First-principles data

Q: What does r²SCAN give for CrMo3N4 (P-3m1) (+0.8% uniaxial strain along [1-100])?
A: The DOS within ~0.2 eV of E_F is 0.567 states/eV per atom, the E_strained − E_unstrained is 0.969 meV atom⁻¹ and the uniaxial stress (tension positive) is 3.933 GPa.

Task: estimate the MS2 result for Ni6Si2Ge (P-6).
Answer: DOS within ~0.2 eV of E_F 0.311 states/eV per atom